| crystal | space group | case | theory | remark | atomic spin population (Voronoi partitioning) [electrons] |
|---|---|---|---|---|---|
| diamond cubic Si | Fd-3m | interstitial Sc, charge +1, spin 1, about C3v symmetry, nucleus: Si with 4 Si at 2.35 to 2.36 Å, 5.97 Å from the atom with the most spin, mean of 3 alike | PBEsol on HSE06 geometries | the ground state is unsure | 0.007 |